First-principles data

Mg4Ag3Au [Im-3m], -0.75% biaxial strain in the (001) plane by GGA-PBEsol (remark: doubtful: the k-mesh, or the interpolation on it, may be too coarse) -> strain-induced change in total energy 0.840 meV/atom, mean in-plane stress σ∥ (positive = tensile) -0.692 GPa
olivine LiMnPO4, +2.4% biaxial strain in the (001) plane, other dimensions held by PET-OMat-S (machine-learned potential) -> strain-induced change in total energy 7.714 meV/atom, mean in-plane stress σ∥ (positive = tensile) 4.359 GPa